r²SCAN+rVV10, with independent particles predicts that GdPt$_3$Si (space group P4mm) has an imaginary part of the film's refractive index at 193 nm of 1.57 and a Re(ñ) of the film at 193 nm of 1.59.

r²SCAN with the gap of HSE06, with independent particles predicts that MgCdGe$_2$As$_4$ (space group I$\bar{4}$) has an imaginary part of the film's refractive index at 193 nm of 2.38, a Re(ñ) of the film at 193 nm of 1.58 and a layer thickness d (OD = 3, λ = 193 nm) of 45 nm.

r²SCAN, with independent particles gives YIrGe (space group Pnma) an imaginary part of the film's refractive index at 193 nm of 1.88, a Re(ñ) of the film at 193 nm of 1.94 and a layer thickness d (OD = 3, λ = 193 nm) of 57 nm.

r²SCAN+rVV10, with independent particles predicts that Ir$_2$SnSb (space group Pmc2$_1$) has an imaginary part of the film's refractive index at 193 nm of 2.59, a Re(ñ) of the film at 193 nm of 1.97 and a layer thickness d (OD = 3, λ = 193 nm) of 40 nm.

r²SCAN with the gap of HSE06, with independent particles gives brannerite-type CuV$_2$O$_6$ (space group C2/m) an imaginary part of the film's refractive index at 193 nm of 1.52 and a Re(ñ) of the film at 193 nm of 2.38.

r²SCAN, with independent particles gives Ti$_7$Sn$_3$H$_2$ (space group Cmmm) an imaginary part of the film's refractive index at 193 nm of 2.19 and a Re(ñ) of the film at 193 nm of 1.84.

r²SCAN+rVV10, with independent particles gives In$_2$BiSb (space group I$\bar{4}$2d) an imaginary part of the film's refractive index at 193 nm of 1.97, a Re(ñ) of the film at 193 nm of 0.74 and a layer thickness d (OD = 3, λ = 193 nm) of 59 nm.

r²SCAN, with independent particles gives YIr2Ga2 (space group P4/nmm) an imaginary part of the film's refractive index at 193 nm of 1.84, a Re(ñ) of the film at 193 nm of 1.67 and a layer thickness d (OD = 3, λ = 193 nm) of 59 nm.

r²SCAN, with independent particles predicts that AuTl$_3$Bi (space group P4$_2$/mnm) has an imaginary part of the film's refractive index at 193 nm of 1.68, a Re(ñ) of the film at 193 nm of 0.75 and a layer thickness d (OD = 3, λ = 193 nm) of 69 nm.

r²SCAN, with independent particles predicts that BaCrF$_7$ (space group P2$_1$/c) has an imaginary part of the film's refractive index at 193 nm of 0.52 and a Re(ñ) of the film at 193 nm of 1.71.

r²SCAN+U with the gap of HSE06, with independent particles gives ilmenite-type MnSnO$_3$ an imaginary part of the film's refractive index at 193 nm of 0.50 and a Re(ñ) of the film at 193 nm of 2.15.

r²SCAN, with independent particles predicts that Ti$_2$WTc (space group Fm$\bar{3}$m) has an imaginary part of the film's refractive index at 193 nm of 2.79, a Re(ñ) of the film at 193 nm of 1.03 and a layer thickness d (OD = 3, λ = 193 nm) of 40 nm.

r²SCAN, with independent particles gives MgTi$_4$Co$_5$ (space group P4/mmm) an imaginary part of the film's refractive index at 193 nm of 2.12, a Re(ñ) of the film at 193 nm of 1.04 and a layer thickness d (OD = 3, λ = 193 nm) of 53 nm.

r²SCAN with the gap of HSE06, with independent particles gives BaSc$_2$Si$_3$O$_{10}$ (space group P2$_1$/m) an imaginary part of the film's refractive index at 193 nm of 0.00 and a Re(ñ) of the film at 193 nm of 2.07.

r²SCAN+rVV10, with independent particles gives AgAsSe (space group Pnma) an imaginary part of the film's refractive index at 193 nm of 1.48, a Re(ñ) of the film at 193 nm of 2.02 and a layer thickness d (OD = 3, λ = 193 nm) of 71 nm.

r²SCAN, with independent particles predicts that CdMn$_7$O$_{12}$ (space group Im$\bar{3}$) has an imaginary part of the film's refractive index at 193 nm of 1.16 and a Re(ñ) of the film at 193 nm of 1.62.

r²SCAN+rVV10 with the gap of HSE06, with independent particles predicts that AlV$_3$O$_9$ (space group C2/c) has an imaginary part of the film's refractive index at 193 nm of 1.16 and a Re(ñ) of the film at 193 nm of 1.81.

r²SCAN+rVV10, with independent particles gives La$_3$CuN$_3$ (space group P4/mmm) an imaginary part of the film's refractive index at 193 nm of 1.43 and a Re(ñ) of the film at 193 nm of 2.05.

r²SCAN with the gap of HSE06, with independent particles gives Hg$_3$(AsO$_4$)$_2$ (space group P2$_1$/c) an imaginary part of the film's refractive index at 193 nm of 0.69 and a Re(ñ) of the film at 193 nm of 2.00.

r²SCAN+rVV10 with the gap of HSE06, with independent particles gives SbTe$_2$Se$_6$ (space group P$\bar{1}$) an imaginary part of the film's refractive index at 193 nm of 1.44 and a Re(ñ) of the film at 193 nm of 1.54.

r²SCAN+U with the gap of HSE06, with independent particles predicts that orthorhombic Gd$_2$TiO$_5$ has an imaginary part of the film's refractive index at 193 nm of 0.63 and a Re(ñ) of the film at 193 nm of 2.72.

r²SCAN+U with the gap of HSE06, with independent particles gives fingerite (Cu$_{11}$V$_6$O$_{26}$) an imaginary part of the film's refractive index at 193 nm of 1.21 and a Re(ñ) of the film at 193 nm of 2.39.

r²SCAN, with independent particles gives UPt6Cu (space group P4/mmm) an imaginary part of the film's refractive index at 193 nm of 2.11 and a Re(ñ) of the film at 193 nm of 1.54.

r²SCAN, with independent particles gives V$_{12}$Ge$_3$Sb (space group Pmmm) an imaginary part of the film's refractive index at 193 nm of 2.08, a Re(ñ) of the film at 193 nm of 1.89 and a layer thickness d (OD = 3, λ = 193 nm) of 51 nm.